We ran r²SCAN on HSE06 geometries on Ni substituting for Sn in rutile SnO2 in P42/mnm, No. 136 (charge +1, spin 1/2, about C2v symmetry, nucleus: Sn with 6 O at 2.05 to 2.09 Å, 3.63 Å from the atom with the most spin, mean of 2 alike) (remark: the isotropic part lacks core polarization) and found that its a_iso(¹¹⁹Sn) is 33.9 MHz and its ¹¹⁹Sn dipolar hyperfine coupling T (A∥ = a_iso + 2T) is -0.36 MHz.